First-principles data

| formula | space group | system | functional | volume [Å³/atom] |
|---|---|---|---|---|
| trigonal SnGeSiO6 | P312 | (0001) in-plane biaxial strain of -3% | rigid-ion Morse (force field) | 9.5 |